First-principles data

We ran r2SCAN+rVV10 on frolovite (Ca[B(OH)$_{4}$]$_{2}$) and found that its effective mass m$_{n}$* for electrons 8° away from [1−1−1] is 0.51 m₀, its effective mass m$_{n}$* for electrons 9° away from [01−1] is 0.53 m₀ and its effective mass m$_{n}$* for electrons 7° away from the a axis is 0.57 m₀.
We ran r2SCAN+rVV10 on Cs$_{2}$ZnPo$_{2}$ (Ibam, orthorhombic) and found that its electron effective mass along the c axis is 0.16 m₀, its b-axis electron effective mass is 0.22 m₀ and its a-axis electron effective mass is 0.22 m₀.
We ran r²SCAN on PbDyCuSe$_{3}$ (Pnma, orthorhombic) and found that its b-axis electron effective mass is 0.46 m₀, its electron effective mass along the c axis is 0.47 m₀ and its a-axis electron effective mass is 1.8 m₀.
When NiCl$_{3}$ (P312, trigonal) is calculated with r2SCAN+U+rVV10, the electron mass m* in the basal (ab) plane is 9.3 m₀ and the electron effective mass along the c axis is 9.4 m₀.